an isolated Mo adatom on Cu(100) whose top layer contains Ni at a fraction of 1/4 was studied in RPBE (remark: not checked against measurements; functionals disagree on its spin; the added element's arrangement is assumed), where its hopping diffusion barrier E_hop along the lowest-barrier direction equals 0.777 eV.

an individual Ir ad-atom on Ir(111) whose topmost layer has one in four atoms replaced by Zn was studied in r2SCAN+rVV10 (remark: not checked against measurements; the added element's arrangement is assumed), where its hopping diffusion barrier E_hop along the lowest-barrier direction equals 0.715 eV and its exchange diffusion barrier with a surface atom equals 1.175 eV.

an individual Mo ad-atom on Mo(110) whose topmost layer has one in four atoms replaced by Al was studied in GGA-PBEsol (remark: not checked against measurements; the added element's arrangement is assumed), where its hopping diffusion barrier E_hop along the lowest-barrier direction equals 1.379 eV.

a single Cr adatom on bare TiN(111), ending in Ti was studied in RPBE (remark: the same calculation in r2SCAN+rVV10 missed its lab check on barriers; the program warned about an electronic state; the slab's magnetism may be an artefact), where its hopping diffusion barrier E_hop along the lowest-barrier direction equals 0.101 eV.

a single Ir adatom on W(100) was studied in RPBE (remark: the same calculation in r2SCAN+rVV10 missed its lab check on barriers), where its hopping diffusion barrier E_hop along the lowest-barrier direction equals 1.161 eV, its activation energy for surface diffusion by hopping, second-lowest-barrier direction equals 1.207 eV and its exchange diffusion barrier with a surface atom equals 1.480 eV.

a single Cu adatom on Ru(0001) with Si in a quarter of its top layer was studied in RPBE (remark: not checked against measurements; the added element's arrangement is assumed), where its hopping diffusion barrier E_hop along the lowest-barrier direction equals 0.153 eV.

Within RPBE, an isolated W adatom on Ta(110) whose top layer contains Sn at a fraction of 1/4 (remark: not checked against measurements; the added element's arrangement is assumed) is found to have a hopping diffusion barrier E_hop along the lowest-barrier direction of 1.441 eV and an exchange diffusion barrier with a surface atom of 0.793 eV.

a lone Rh adatom on Rh(111) capped with one pseudomorphic Ir monolayer was studied in RPBE (remark: not checked against measurements; the added element's arrangement is assumed), where its hopping diffusion barrier E_hop along the lowest-barrier direction equals 0.217 eV.

Within RPBE, an isolated Mo adatom on Co(0001) whose top layer contains Zn at a fraction of 1/4 (remark: not checked against measurements; the added element's arrangement is assumed) is found to have a hopping diffusion barrier E_hop along the lowest-barrier direction of 1.121 eV and an exchange diffusion barrier with a surface atom of 1.382 eV.